| Crystal | Symmetry | Case | Theory | Remark | Enthalpy of formation [eV per atom] |
|---|---|---|---|---|---|
| Pd₆Sc₃LuY₂ | Immm | - | r2SCAN | - | -0.91 |
| Cd2Zn4STe4Se | Cm | - | PET-OMat-S (machine-learned potential) | - | -0.52 |
| Sn₄ZrS₁₀ | C2/m | - | rev-vdW-DF2 | doubtful: it includes the strain energy of another functional's geometry | -0.72 |
| NaGeF₂Br | P2₁/m | - | rSCAN | doubtful: it includes the strain energy of another functional's geometry | -2.05 |
| Zn₅MgNi₄Sr₂ | Cmmm | - | PBEsol | - | -0.20 |
| GaInSc₅N₇ | R3m | - | PBEsol | - | -1.48 |
| ZnAuLaCa | F-43m | - | HSE06 | doubtful: it includes the strain energy of another functional's geometry | -0.55 |
| SnGeSeS | Pc | - | rev-vdW-DF2 | - | -0.42 |
| Sn₂Ti₃N₅ | C2/m | - | PBEsol | - | -0.74 |
| HfZr2TiS4O4 | C2 | - | SCAN | doubtful: it includes the strain energy of another functional's geometry | -2.45 |
| VHf₃N₄ | Pm-3m | - | SevenNet-l3i5 (machine-learned potential) | not the ground state | -1.59 |
| HgTi₂Br₄ | C2/m | - | PBEsol | - | -1.11 |
| Y2SiSe | R-3m | - | SevenNet-0 (machine-learned potential) | - | -1.32 |
| ordered Zr₀.₅Ti₀.₅Fe | P4/mmm | - | PBEsol | - | -0.31 |
| Al₂GaIn₃P₃Sb₂As | R3 | - | PET-OMat-S (machine-learned potential) | - | -0.18 |
| SnHf₄C₂Se | P-6m2 | - | HSE06 | doubtful: it includes the strain energy of another functional's geometry | -1.07 |
| ordered In₀.₅Al₀.₅Bi | I-42d | - | vdW-DF3-opt1 | doubtful: it includes the strain energy of another functional's geometry | 0.05 |
| Al₂Ga₄N₃AsP₂ | R3 | - | HSE06 | doubtful: it includes the strain energy of another functional's geometry | -0.41 |
| Ru₂CaSO₅ | Cm | - | SevenNet-0 (machine-learned potential) | - | -1.25 |
| CdMnMg₂S₂Te₂ | Cm | - | PBEsol | - | -0.70 |
| Sn₂VSe₆ | C2/m | - | BEEF-vdW | doubtful: it includes the strain energy of another functional's geometry | -0.36 |
| Sn₃Te₂S₄ | - | two-dimensional crystal | MACE-MPA-0 (machine-learned potential) | - | -0.28 |
| monoclinic IrBaO₃ | C2/m | - | r2SCAN | - | -1.82 |
| Ga₆Te₄SeS | Cm | - | rVV10 | - | -0.42 |
| ordered Sn₀.₁₂₅Si₀.₈₇₅C | Pmm2 | - | optPBE-vdW | - | -0.10 |
| BiSc₄Te₃ | Cmmm | - | LAK | doubtful: it includes the strain energy of another functional's geometry | -0.92 |
| Pb₇MgSe₈ | C2/m | - | HSE06 | - | -0.69 |
| V2MnSn2Si4 | C2 | - | PET-OMat-S (machine-learned potential) | - | -0.01 |
| Zn₅Cu₄Ba₂ | C2/m | - | PBEsol | - | -0.06 |
| ordered SnS₀.₅Se₁.₅ | P2/m | - | r2SCAN+D3(BJ) | - | -0.47 |
| Ba₂N₆BrCl | Pm | - | PBEsol | - | -0.99 |
| MgKRbH₄ | I4mm | - | r2SCAN+rVV10 | - | -0.36 |